At the DFT-r2SCAN level, Ta2NbMo3C3 in P3m1 shows a density of states within about 0.2 eV of the Fermi level of 0.346 states/eV per atom. According to DFT-HSE06, MnP-type vanadium(II) sulfide (applied [001]–[100] shear of +2.25%) has a density of states within about 0.2 eV of the Fermi level of 0.393 states/eV per atom, an energy relative to the unstrained cell of 2.189 meV/atom and a shear stress of 2.299 GPa. At the vdW-DF-cx level, orthorhombic In₂Te in Cmcm shows a density of states within about 0.2 eV of the Fermi level of 0.411 states/eV per atom. At the MS1 level, B2 VRu in Pm-3m (+3% biaxial strain in the (110) plane) shows a density of states within about 0.2 eV of the Fermi level of 1.579 states/eV per atom, a mean Fermi velocity of 3.095 10⁵ m/s, an energy relative to the unstrained cell of 23.13 meV/atom and a mean in-plane stress, positive in tension of 9.571 GPa. According to DFT-r2SCAN, orthorhombic titanium trialuminide in Pmmm has a density of states within about 0.2 eV of the Fermi level of 0.483 states/eV per atom, a shear modulus (Hill average) of 76.87 GPa, a Young's modulus (Hill average) of 186.4 GPa, a Poisson's ratio (Hill average) of 0.212, a longitudinal speed of sound in a polycrystal of 7.934 km/s and a transverse speed of sound in a polycrystal of 4.795 km/s. In experiments on TiAl3 (I4/mmm), the Poisson's ratio is 0.18. In experiments on TiAl3 (tI8, I4/mmm), the shear modulus is 93 GPa (polycrystal, average of single-crystal constants). In experiments on TiAl3 (I4/mmm), the Young's modulus is 215 GPa. According to DFT-HSE06, tetragonal HfTiCu in P4/nmm has a density of states within about 0.2 eV of the Fermi level of 0.379 states/eV per atom. According to mBEEF, cubic MgPt₂In in Fm3̄m has a density of states within about 0.2 eV of the Fermi level of 0.380 states/eV per atom and a mean Fermi velocity of 9.335 10⁵ m/s. At the TM level, tetragonal La₂Ni₄ZnGe₃ in P4̄m2 (with the lattice vectors of La₂Rh₄ZnGe₃) shows a density of states within about 0.2 eV of the Fermi level of 0.759 states/eV per atom. According to DFT-PBEsol, tetragonal YCu₅Sb in P4/mmm has a density of states within about 0.2 eV of the Fermi level of 0.509 states/eV per atom. According to v2-sregTM, ScAu2Cd in Fm-3m has a density of states within about 0.2 eV of the Fermi level of 0.517 states/eV per atom and a mean Fermi velocity of 6.908 10⁵ m/s. At the DFT-HSE06 level, trigonal Pb₂GeSi in P3m1 shows a density of states within about 0.2 eV of the Fermi level of 0.331 states/eV per atom. According to r2SCAN+SOC, tetragonal MoInZn₂ in P4/mmm has a density of states within about 0.2 eV of the Fermi level of 0.564 states/eV per atom. According to HSE03, rhombohedral Al₅N₂P₂As in R3m (-3% [11̄00] uniaxial strain) has a density of states within about 0.2 eV of the Fermi level of 0.030 states/eV per atom, an energy relative to the unstrained cell of 6.311 meV/atom and a uniaxial stress, positive in tension of -4.167 GPa. At the vdW-DF-cx level, rhombohedral Zr₄CN₃ in R3̄m (applied [0001]–[11̄00] shear of +4.5%) shows a density of states within about 0.2 eV of the Fermi level of 0.300 states/eV per atom. According to TM, hexagonal La₂Ag₂SbP in P6̄m2 has a density of states within about 0.2 eV of the Fermi level of 0.873 states/eV per atom. According to r2SCAN+SOC, WGe2 in I4/mmm has a density of states within about 0.2 eV of the Fermi level of 0.218 states/eV per atom and a mean Fermi velocity of 4.495 10⁵ m/s. At the revTPSS level, orthorhombic W₂RuNi in Pmm2 (-1% [001] uniaxial strain) (remark: doubtful: the average over energy may be far from the value at the Fermi level itself, and can even change the other way) shows a density of states within about 0.2 eV of the Fermi level of 0.894 states/eV per atom. At the LAK level, rhombohedral In₄BAs₃Sb₂ in R3m shows a density of states within about 0.2 eV of the Fermi level of 0.070 states/eV per atom. At the PBEsol+SOC level, trigonal Ge₃S₄Se₂ in P3m1 shows a density of states within about 0.2 eV of the Fermi level of 0.139 states/eV per atom. At the DFT-HSE06 level, orthorhombic IrAl₅ in Pmmm shows a density of states within about 0.2 eV of the Fermi level of 0.304 states/eV per atom. At the DFT-PBEsol level, trigonal GaAl₂PN₂ in P3m1 shows a density of states within about 0.2 eV of the Fermi level of 0.114 states/eV per atom. According to AM05, tetragonal TiNb₂ in I4/mmm has a density of states within about 0.2 eV of the Fermi level of 1.787 states/eV per atom and a mean Fermi velocity of 3.278 10⁵ m/s. According to WC, hexagonal argentous fluoride in P6₃/mmc has a density of states within about 0.2 eV of the Fermi level of 0.386 states/eV per atom and a mean Fermi velocity of 1.338 10⁵ m/s. According to BEEF-vdW, rhombohedral FrIrF₆ in R3̄ has a density of states within about 0.2 eV of the Fermi level of 0.973 states/eV per atom, a spin polarisation near the Fermi level of -100 % and a largest spin moment on one atom of 1.263 μB.